Computed values

Q: What does rev-vdW-DF2 give for Hf(MeCp)2Me(OMe) adsorbed on TiN(111), with a full layer of O in the places of the next N (undissociated, 0.68 molecules/nm²) (remark: an idealized termination; a bond of the surface opens)?
A: The closest bonding distance of adsorbate O to surface Ti is 1.95 Å.

Task: estimate the r²SCAN+rVV10 result for CF₃COOH on an initially clean TiO₂(101) surface, anatase polymorph (undissociated, 0.86 molecules/nm²).
Answer: closest bonding distance of adsorbate O to surface Ti 2.14 Å, shortest hydrogen bond (O-H···O), adsorbate H to acceptor 1.45 Å, largest change in oxygen-hydrogen bond length on adsorption 0.082 Å, largest change in carbon-oxygen bond length on adsorption -0.057 Å and largest change in carbon-fluorine bond length on adsorption -0.013 Å

Q: What does rev-vdW-DF2 give for the CO/C54-TiSi₂(001) adsorption system with a bare substrate (undissociated, 0.64 molecules/nm²) (remark: the thin slab distorts; the surface is metastable, as it has a lower form)?
A: The closest bonding distance of adsorbate O to surface Ti is 1.97 Å.